Calculated properties

Task: estimate the r²SCAN+rVV10 result for AgCuIn2Te4 (I-42m) (at 300 K).
Answer: cubic forces at classical thermal displacements percent of harmonic 23, four phonon percent of heat carrying phonons scattering 24 and tunnelling percent of conductivity 3

Task: estimate the r²SCAN+U result for Li2Ni3AsO8 (No. 148) (600 K).
Answer: lattice thermal conductivity (a) 8.8 W/(m K), lattice thermal conductivity (b) 8.8 W/(m K) and lattice thermal conductivity (c) 11 W/(m K)